DFT results

Calculations on the point defect Pb_{Fe}⁰ in LiFePb2O6 in R3, No. 146 (periodic cell with 40 atoms) with LDA yield a density of states within about 0.4 eV of the Fermi energy of 0.260 states/eV per atom, a spin polarisation of the electronic states near the Fermi level of -54.40 %, a total spin magnetic moment of the cell of 3.434 Bohr magnetons and a maximum atom-resolved spin moment of 1.237 Bohr magnetons.

Calculations on LaTiGe3 in P6_3/mmc, No. 194 with HSE06 yield a density of states within about 0.4 eV of the Fermi energy of 0.227 states/eV per atom.

Calculations on the point defect Co_{Sn}⁰ in Zr3CoAl3Sn2 in P31m, No. 157 (periodic cell with 27 atoms) with r2SCAN yield a density of states within about 0.4 eV of the Fermi energy of 0.470 states/eV per atom, a spin polarisation of the electronic states near the Fermi level of 14.88 %, a total spin magnetic moment of the cell of 4.734 Bohr magnetons and a maximum atom-resolved spin moment of 1.225 Bohr magnetons.

With r2SCAN+SOC, we obtain for Ge substituting for In in Mg2Ni3In3 in P63/mcm (1 in 12) a density of states within about 0.4 eV of the Fermi energy of 0.363 states/eV per atom.

With r2SCAN, we obtain for IrRhAl6 in C2/m, No. 12 a density of states within about 0.4 eV of the Fermi energy of 0.190 states/eV per atom and an E_mix (ref. IrAl3 and RhAl3, both P63/mmc) of 2.866 meV/atom.

With SCAN, we obtain for Rh3Sn in P63/mmc a density of states within about 0.4 eV of the Fermi energy of 0.794 states/eV per atom.

Calculations on H substituting for N (site 2 of 2) in CrWN2 in Cm (1 in 16) with HSE06 (remark: doubtful: the cell isn't fully relaxed) yield a density of states within about 0.4 eV of the Fermi energy of 0.092 states/eV per atom, a total spin magnetic moment of the cell of 0.000 Bohr magnetons and a maximum atom-resolved spin moment of 3.152 Bohr magnetons.

With TM, we obtain for the point defect V_{Ag}⁰ (site 3 of 3) in Pt2Ag3 in P2/m, No. 10 (periodic cell with 30 atoms) a density of states within about 0.4 eV of the Fermi energy of 0.513 states/eV per atom.

Calculations on the point defect In_{Sn} in HfSnTe4 in P3m1, No. 156 (substitution level 1/4) with r2SCAN+D3(BJ) yield a density of states within about 0.4 eV of the Fermi energy of 0.306 states/eV per atom.

Calculations on Y4Au3Al in Pmm2, No. 25 with HISS yield a density of states within about 0.4 eV of the Fermi energy of 0.628 states/eV per atom.

Calculations on Co2Al3Ga in Pn-3m with r2SCAN yield a density of states within about 0.4 eV of the Fermi energy of 0.587 states/eV per atom and an E_mix (ref. CoAl2 and CoGa2, both Fm-3m) of -5.596 meV/atom.

With PBEsol, we obtain for ordered In0.5Ga0.5As0.5Sb0.5 in Pmm2, No. 25 a density of states within about 0.4 eV of the Fermi energy of 0.069 states/eV per atom and an E_mix (ref. Ga2AsSb and In2AsSb, both P-4m2) of 16.72 meV/atom.

With HSE06, we obtain for LaRhNiSnSb in P4/nmm, No. 129 a density of states within about 0.4 eV of the Fermi energy of 0.433 states/eV per atom.

With HSE12, we obtain for Sc4SiTe3 in P2/c, No. 13 a density of states within about 0.4 eV of the Fermi energy of 0.324 states/eV per atom.

Calculations on RuCo4Al2Si3 in Amm2, No. 38 with MS-B86bl yield a density of states within about 0.4 eV of the Fermi energy of 0.239 states/eV per atom, a spin polarisation of the electronic states near the Fermi level of 50.33 % and a maximum atom-resolved spin moment of 0.796 Bohr magnetons.

Calculations on the point defect Hf_{Nb} in ordered Ta0.5Nb0.5C in P4/nmm, No. 129 (substitution level 1/8) with HSE06 yield a density of states within about 0.4 eV of the Fermi energy of 0.268 states/eV per atom.